Simulation summary

r2SCAN+rVV10 gives the lanthanum scandium sulfide La3ScS6 [R-3, no. 148] an E_f of -2.4 eV per atom.
r2SCAN+rVV10 gives C11H14O2S [P21, no. 4] an E_f of -0.2 eV per atom.